Computed values

r2SCAN+rVV10 predicts that the reaction SiCl2(g) + H* → SiHCl2* (insertion in a surface bond) at a surface Si atom on H-covered Si(110) (1.25 nm² cell) (remark: not checked against measurements) has a ΔE_ads before reaction (negative if bound) of -0.52 eV and a ΔE_rxn from the separated reactants to the product of -1.92 eV.
HSE06-D3(BJ)//r2SCAN+rVV10 with a CCSD(T) cluster correction gives the reaction O-SiH(NMe2)2* + NH2 → O-Si(NMe2)2* + NH3 (hydrogen abstraction by a radical; following O-H* + SiH(NMe2)3 → O-SiH(NMe2)2* + HNMe2; the grafted Si is bonded to one O of the surface) on low-cristobalite SiO2(101) carrying 4.9 single (Q³) SiOH groups per 100 Å² (cell area 1.63 nm²) (remark: not checked against measurements; no other adsorption site was searched) a pre-reaction adsorption energy (negative = energetically favorable) of -0.28 eV.